Calculated properties

When a (110)-oriented chalcopyrite ZnGeN2 surface (t_film = 8.0 Å) is calculated with DFT-HSE06, the ionization potential is 6.50 eV.